Computed values

Sr₃AgFe₂O₈ (space group Pmm2) by r²SCAN+U -> bulk modulus 134 GPa
BaLa₄Se₅ (space group C2/m) by r²SCAN+rVV10 -> ρ × λ (worst axis) 25.6 ×10⁻¹⁶ Ω m²
CaPbMgCl₆ (space group P3̄1c) by r²SCAN+rVV10 -> magnitude of the Cl quadrupole coupling constant 12.6 MHz, highest NQR transition frequency for Cl 7.24 MHz
TlIrIO₆ (space group P312) by DFT (r2SCAN) -> electron effective mass m* 5.80 m_e
TaPd₉Al₂ (space group P4/mmm) by DFT (r2SCAN) -> average QTAIM atomic volume of Ta 12.6 Å³, average QTAIM atomic volume of Pd 16.5 Å³, average QTAIM atomic volume of Al 7.8 Å³
Na₂PuBr₂Cl₄ (space group C2/m) by r²SCAN+U -> Vzz at the Na nucleus 0.147 ×10²¹ V/m², electric field gradient asymmetry η at the sodium nucleus 0.87, magnitude of the Na quadrupole coupling constant 0.370 MHz, highest NQR transition frequency for Na 0.207 MHz, Vzz at the Br nucleus 14.8 ×10²¹ V/m², electric field gradient asymmetry η at the bromine nucleus 0.52
Cs₃PCl₆ (space group P2₁/c) by r²SCAN+rVV10 -> cell volume per atom 34.1 Å3/atom
Sr3Ni2Ga3 (space group Cmcm) by DFT (r2SCAN) -> spectral reflectance R(λ) at 450 nm 48 %, spectral reflectance R(λ) at 550 nm 56 %, spectral reflectance R(λ) at 633 nm 57 %, spectral reflectance R(λ) at 650 nm 57 %
InSn5 (space group P-1) by DFT (r2SCAN) -> cell volume per atom 27.3 Å3/atom
SnGeO₃ (space group P2₁/c) by r²SCAN+rVV10 -> per-atom electron population of the occupied Ge(4p) states 1.0, mean energy of the filled germanium 4p states measured from the valence band edge -5.72 eV, per-atom electron population of the occupied O(2p) states 5.0, mean energy of the filled oxygen 2p states measured from the valence band edge -4.14 eV
ZrPd₁₂Sn₃ (space group P4/mmm) by DFT (r2SCAN) -> average QTAIM atomic volume of Zr 12.4 Å³, average QTAIM atomic volume of Pd 16.4 Å³, average QTAIM atomic volume of Sn 15.6 Å³
Ti₅Co₃ (space group P4/mmm) by DFT (r2SCAN) -> magnetic polarization J 0.20 T, P(EF) 18 %
SmPd₃S₄ (space group Pm3̄n) by DFT (r2SCAN) -> intraband plasma frequency 2.35 eV, RMS Fermi velocity 2.85 ×10⁵ m/s, ρλ 29.2 ×10⁻¹⁶ Ω m²
Ba₂NpO₂N₂ (space group I4/mmm) by hybrid DFT (HSE06) -> calculated minimum direct band gap 1.54 eV
C₄H₈CuN₂O₆ (space group P2₁/c) by r²SCAN+rVV10 -> net magnetic moment μ 0.00 μB per atom
PrAuSb2 (space group P4/nmm) by r²SCAN+rVV10 -> intraband plasma frequency 4.74 eV, RMS Fermi velocity 8.75 ×10⁵ m/s, ρλ 22.1 ×10⁻¹⁶ Ω m², minimum plasma frequency 2.11 eV, largest intraband plasma frequency 5.61 eV, best-axis ρλ 16.5 ×10⁻¹⁶ Ω m²
Y₆CoCl₁₀ (space group P1̄) by r²SCAN+rVV10 -> E_form -2.20 eV/atom
Ba₃Au₃Ga₂ (space group Cmcm) by DFT (r2SCAN) -> free-carrier plasma energy without interband screening 2.27 eV, lowest bare plasma energy over all polarisations 1.72 eV, lowest plasmon energy 8.25 eV, localized surface plasmon resonance quality factor −ε1/ε2 at 633 nm 0.25, αs (opaque sample) 45 %, visible light transmittance of a 10 nm film 37 %
Sc₃NiPd₂ (space group P3̄m1) by DFT (r2SCAN) -> density of states at the Fermi level 0.62 per eV per atom
Na2Ce2US6 (space group C2/m) by r²SCAN+rVV10 -> electron effective mass for density of states calculations 3.3 m_e, electron effective density of states (Nc) at 300 K 1.5e+20 cm⁻³, energy of the next same-spin conduction band above the lowest conduction band 0.11 eV, separation between Ec↑ and Ec↓ 0.65 eV, hole effective mass 43 m_e, hole DOS effective mass 14 m_e
SrLa₂P (space group R3m) by r²SCAN+rVV10 -> spectral reflectance R(λ) at 450 nm 25 %, spectral reflectance R(λ) at 550 nm 35 %, spectral reflectance R(λ) at 633 nm 43 %, spectral reflectance R(λ) at 650 nm 44 %
Sc₃AlTe₆ (space group Cmc2₁) by r²SCAN+rVV10 shifted to the HSE06 gap -> calculated absorption onset energy minus bandgap 0.25 eV, direct absorption edge (α = 10 μm⁻¹) 2.20 eV, α at 589 nm (direct transitions only) 8.1 per μm, η_max of an ideal 0.5 μm thick solar cell (direct transitions only) 26.0 %
YRhCu (space group Cmcm) by DFT (r2SCAN) (remark: metallic, and in good metals electrons carry most of the heat) -> ratio of bulk to shear moduli (K/G) 3.04, compressional wave velocity 4.66 km/s, vt 2.23 km/s, average speed of sound 2.50 km/s, Debye temperature θD 285 K, κ_min 0.74 W/(m K)
Y₃OsO₇ (space group C222₁) by DFT (r2SCAN) -> electron m* (∥ c) 0.70 m_e, electron effective mass along b 5.4 m_e, effective electron mass in the a direction 15 m_e